Computed values

1. bare copper(111), RuO4 adsorbed on a full inhibitor layer of octylphosphonic acid (bound by OctPO3H2 → PC8H18O3* + ½ H2; 5.4 per nm²), less one molecule per cell,, lateral cell area: 1.48 nm²: r2SCAN+rVV10 (remark: not checked against measurements; it binds more strongly between the inhibitors; the reference layer relaxed to a lower form) molecular adsorption energy (negative if bound) -0.61 eV
2. amorphous WO3 with 4.1 OH per nm² (a model of tungsten's native oxide), carrying the product of O-H* + Ru(dmbd)(CO)3 → O-Ru(CO)3(dmbd·H)*, H2 adsorbed, lateral cell area: 1.46 nm²: HSE06-D3(BJ)//r2SCAN+rVV10 (remark: not checked against measurements; one patch of a glass that a learned potential made) molecular adsorption energy (negative if bound) -0.15 eV